DFT results

compound; system; method; remark; result
surface reaction CHNH2(ads) → CHNH(ads) + H(ads) on ScSi(010) with mixed Sc/Si termination (c < a < b); -; rev-vdW-DF2; -; "N-H distance in the transition state (breaking bond) 1.35 Å; magnitude of the transition state's imaginary frequency (rigid slab) 1145 cm-1; net Bader charge on the adsorbate in the transition state -1.09 e; zero-point correction to the forward barrier -0.25 eV"
an isolated pair of neutral P and Sb atoms; lowest electronic state found, head-on collision, by centre-of-mass energy; scalar-relativistic CCSD(T); not checked against measurements; distance of closest approach (at 1000 eV) 0.566 Å
low-cristobalite SiO2(101) (single-silanol coverage: 4.9 nm⁻²); band of the antisymmetric C-H stretch of CH2 bonded to two C (one mode per cell) at the reacting site after the step O-H* + Ru(EtCp)(dmpd) → O-Ru(EtCp)* + Hdmpd (dmpd = 2,4-dimethylpentadienyl), 1.6 nm² cell; r2SCAN+rVV10; "not checked against measurements; the product may have lower forms"; infrared intensity (per cell, field normal to the surface) 0.0 km/mol
gaseous MnBr(CO)3⁻; doublet, anion of: bromotricarbonylmanganese; ωB97X-D3(BJ); -; largest C-Mn-C angle 100 degrees
elementary step CHNC(CH3)NC* + O* → CNC(CH3)NC* + OH* on Co(0001); -; r2SCAN+rVV10//rev-vdW-DF2; not checked against measurements; reaction energy (each species adsorbed separately) -0.47 eV
L10 InMg; r2SCAN structure; LAK + Boltzmann transport with a constant relaxation time; "the same calculation in r2SCAN missed its lab check on Hall coefficients for a constant mean free path; the mean Hall coefficient's sign depends on the scattering that is assumed"; "ordinary weak-field Hall coefficient at 295 K (negative if electron-like) (field along a) -0.184 ×10⁻¹⁰ m³/C; ordinary weak-field Hall coefficient at 295 K (negative if electron-like) (field along c) -0.019 ×10⁻¹⁰ m³/C; ordinary weak-field Hall coefficient at 295 K (negative if electron-like) (averaged over directions) -0.129 ×10⁻¹⁰ m³/C"
reaction Rh(acac)(CO)2* + O* → Rh(acac)(CO)* + CO2* on Rh(111) precovered with 7.6 O per nm²; 1.57 nm² cell, acac: acetylacetonate; harmonic transition-state theory on rev-vdW-DF2; "this method missed its lab check on clean surfaces' barriers; the layer rearranges into a higher form than its reference, and a lower one may exist; the search may have missed a lower arrangement of the layer; the barrier may be too low, as DFT didn't follow the whole path; DFT didn't follow the whole path; may be too fast, as any rise to the separated fragments isn't counted"; "log10 of the forward rate constant in s⁻¹ (200 °C, per site at unit coverages) 3.6; log10 of the forward rate constant in s⁻¹ (300 °C, per site at unit coverages) 5.4; log10 of the forward rate constant in s⁻¹ (400 °C, per site at unit coverages) 6.6"
a-InGaZnO (In:Ga:Zn = 3:1:1); "O atom (bonded to 3 In and 1 Ga; 3.17 Å from the defect) at an O vacancy holding one H (charge +1; as H on metal; the missing O was bonded to 2 In and 1 Zn; nearest metals In at 1.8 Å, Zn at 1.9 Å, In at 2.1 Å, In at 3.3 Å and Zn at 3.4 Å)"; LAK on r2SCAN geometries; "such values missed their lab check; a learned potential made the glass; includes a lasting rearrangement of the glass; the sign means little, as η is near 1"; quadrupole coupling C_Q of ¹⁷O -0.74 MHz
H abstraction from adsorbed AlH2(N(CH3)3), giving AlH(N(CH3)3)* + H*, on Ni(111); -; optB88-vdW//rev-vdW-DF2; the same calculation in rev-vdW-DF2 missed its lab check; activation barrier from the adsorbed reactant 0.04 eV
gas-phase reaction InCpMe2 → InMe2 + Cp; -; ωB97M-V//PBE0-D3(BJ); not checked against measurements; "bond dissociation enthalpy at 298 K 255.8 kJ/mol; Gibbs energy of reaction at 298 K and 1 bar 198 kJ/mol; Gibbs energy of reaction at 500 K and 1 bar 159 kJ/mol; Gibbs energy of reaction at 700 K and 1 bar 120 kJ/mol"
clean (110) facet of W; "tricarbonyl(cycloheptatriene)molybdenum adsorbed on a full inhibitor layer of acetic acid (bound by AcOH → C2H3O2* + ½ H2; 7.4 per nm²), less one molecule per cell,, 1.48 nm² cell, gas at 10 Pa"; transition-state theory on r2SCAN+rVV10; "not checked against measurements; with estimated vibrations"; log10 of the equilibrium fractional coverage by the intact molecule, ignoring reactions (250 °C) -9.7
decomposition of adsorbed MoO2(NH3)Br to adsorbed MoO2Br and NH3 over the Mo/N-terminated (001) surface of β-Mo2N; -; harmonic transition-state theory on optB88-vdW//rev-vdW-DF2; the same calculation in rev-vdW-DF2 missed its lab check on barriers; "log10 of the forward rate constant in s⁻¹ (200 °C) 5.7; log10 of the forward rate constant in s⁻¹ (300 °C) 6.9; log10 of the forward rate constant in s⁻¹ (400 °C) 7.8"
amorphous In-Ga-Zn oxide (In:Ga:Zn = 1:3:2); "Ga atom (bonded to 4 O; 2.99 Å from the defect) at interstitial H (charge +1; as a hydroxyl; nearest metals Zn at 2.5 Å, In at 2.7 Å, Zn at 2.8 Å, Ga at 3.0 Å and Zn at 3.0 Å)"; r²SCAN; "such values missed their lab check; a learned potential made the glass"; "quadrupole coupling C_Q of ⁷¹Ga 17.4 MHz; field-gradient asymmetry η 0.67"
interstitial H near the interface of Hf0.5Zr0.5O2/SiO2 on Si(001); 1.4 Å into the amorphous Hf0.5Zr0.5O2 from interface 3, the second interface of SiO2 with Hf0.5Zr0.5O2, bonded to 1 O at charge +1, bonded to 2 Hf + 1 Zr at charge -1; HSE06; one site in one model; "net spin moment (charge state +1) 0.00 μB; length of the H atom's shortest bond, to O (charge state +1) 0.976 Å; intrinsic atomic orbital (IAO) charge of the H atom (charge state +1) 0.39 e"
amorphous InGaO_x (In/Ga = 1/5); Ga atom (bonded to 4 O at 1.84 to 1.89 Å), defect-free, quenched sample 2; LAK on r2SCAN geometries; "such values missed their lab check; a learned potential made the glass"; quadrupole coupling C_Q of ⁷¹Ga -14.2 MHz
gas-phase dissociation Ir(hfac)(CO)2 → Ir(CO)2 + hfac; hfac: hexafluoroacetylacetonato; PBE0-D3(BJ)//ωB97X-D3(BJ); not checked against measurements; bond dissociation energy at 0 K 4.69 eV
wurtzite AlN with Ca on 8.33% of the cation sites and Ti on 8.33% of the cation sites; (0001) film at 0% biaxial strain, one quasi-random Al40Ca4Ti4N48 cell, single domain; LDA; the same calculation in r2SCAN+rVV10 missed its lab check; piezoelectric constant d33,f of a clamped film (along its normal) 6.59 pm/V
clean (0001) facet of Ru; "reaction HexSH → C6H13S* + H* (by S-H scission; HexSH = hexanethiol), 1.01 nm² cell"; r2SCAN+rVV10; "this method missed its lab check on barriers; a lower path may exist"; "activation barrier (from the adsorbed state) 0.16 eV; transition-state energy (relative to the separated reactants) -2.17 eV"
amorphous Al2O3 with 7.2 OH/nm²; reaction Hf(OiPr)4 → Hf(OiPr)3* + OiPr* (Hf(OiPr)4 = tetraisopropoxohafnium), 2.22 nm² cell; rev-vdW-DF2//r2SCAN+rVV10; "r2SCAN+rVV10 missed its lab check on barriers; a higher saddle may lie on the way; an unconfirmed saddle; includes a surface proton's move; one patch of a glass that a learned potential made; other bonds change too; the saddle may be that of another motion; the slab has a lower form"; activation barrier (from the adsorbed state) 0.16 eV
reaction (EtCp)* → cyclo[C(CHCH3)CHCHCHCH]* + H* on Al-terminated RuAl(100); -; harmonic transition-state theory on r2SCAN+rVV10//rev-vdW-DF2; the same calculation in rev-vdW-DF2 missed its lab check on barriers; "log10 of the forward rate constant in s⁻¹ (200 °C) 3.0; log10 of the forward rate constant in s⁻¹ (300 °C) 4.6; log10 of the forward rate constant in s⁻¹ (400 °C) 5.8; log10 of the backward rate constant in s⁻¹ (300 °C, per site at unit coverages) 3.2"
ZrSe2 bilayer with antiparallel layers shifting laterally from AbC AcB to AbC BaC stacking order; at -4% biaxial strain, sites lettered from the bottom, anions in capitals; optB86b-vdW; "not checked against measurements; rough, as the gap is nearly or fully closed"; "change in the electrostatic potential step (vacuum above minus below) -42.6 mV; switchable 2D polarization (half the magnitude of the change in the vertical dipole per area) 0.188 pC/m"
[SnF2(H2O)4]²⁺ complex in water; octahedral, singlet; ωB97M-V/SMD//B3LYP-D4 with 12 explicit outer waters; -; total intrinsic atomic orbital charge on the outer waters 0.92 e
wurtzite Al0.75Sc0.25N alloyed with Mg and Ti at 8.33% and 8.33% of the cation sites, respectively; stress-free, one quasi-random Al28Sc12Ti4Mg4N48 cell; r2SCAN+rVV10; not checked against measurements; "lattice constant a 3.270 Å; lattice constant c 4.978 Å"
t-HfO2 (P42/nmc); clamped to the polar phase's (001) plane at -3% biaxial strain, in its own lowest orientation; r2SCAN+rVV10; not checked against measurements; calculated band gap 5.06 eV